* adsorbed H atom on the bare (100) surface of copper, coverage 0.99 per nm²: r2SCAN+rVV10 shortest H-Cu bond length between adsorbate and surface 1.86 Å